{"formula": "cubic IrIn2 intermetallic", "sg": "Fm-3m", "case": "neutral Ir-on-In antisite defect (IrIn), calculated in a cell of 24 atoms", "xc": "r²SCAN", "mean outward shift of the defect site's first shell of neighbours [Å]": -0.141, "largest shift of a host atom [Å]": 0.141}
{"formula": "TaWIr6", "sg": "P-6m2", "case": "neutral Ir vacancy (site 1 of 2), 24-atom cell", "xc": "r²SCAN", "mean outward shift of the defect site's first shell of neighbours [Å]": -0.024, "largest shift of a host atom [Å]": 0.077}
{"formula": "MgCd2ZnO4", "sg": "P3m1", "case": "neutral Cd vacancy (site 2 of 4), 48-atom cell", "xc": "r²SCAN", "mean outward shift of the defect site's first shell of neighbours [Å]": 0.166, "largest shift of a host atom [Å]": 0.543}
{"formula": "tetragonal V3Mn2Co intermetallic", "sg": "P4/mmm", "case": "neutral vacant Mn site (Va_{Mn}), calculated in a cell of 24 atoms", "xc": "r²SCAN", "remark": "doubtful", "mean outward shift of the defect site's first shell of neighbours [Å]": -0.051, "largest shift of a host atom [Å]": 0.057}
{"formula": "tetragonal lanthanum platinum silver germanide (La2Pt3AgGe4)", "sg": "P-4m2", "case": "neutral vacant Ge site (VGe) (site 2 of 3), calculated in a cell of 30 atoms", "xc": "r²SCAN", "mean outward shift of the defect site's first shell of neighbours [Å]": 0.024, "largest shift of a host atom [Å]": 0.080}
{"formula": "trigonal lithium strontium selenide (Li2SrSe2)", "sg": "P-3m1", "case": "neutral vacant Se site (VSe), calculated in a cell of 30 atoms", "xc": "r²SCAN", "mean outward shift of the defect site's first shell of neighbours [Å]": 0.014, "largest shift of a host atom [Å]": 0.070}
{"formula": "orthorhombic S6Se2VW3", "sg": "Imm2", "case": "neutral S-on-Se antisite defect (S_{Se}), calculated in a cell of 24 atoms", "xc": "r2SCAN+D3(BJ)", "mean outward shift of the defect site's first shell of neighbours [Å]": -0.021, "largest shift of a host atom [Å]": 0.024}
{"formula": "monoclinic ordered Sn0.2Ge0.8S0.4Te0.6", "sg": "Cm", "case": "neutral vacant Ge site (VGe) (site 1 of 4), calculated in a cell of 30 atoms", "xc": "r²SCAN", "mean outward shift of the defect site's first shell of neighbours [Å]": 0.118, "largest shift of a host atom [Å]": 0.519}